Calculated properties

formula & symmetry & system & method & average DOS within approximately ±0.4 eV of the Fermi level [states/eV per atom] \\
\hline
AlCuPt2 & P4/mmm, #123 & Rh substituting for Pt, 1 of 16 replaced & r2SCAN & 0.240 \\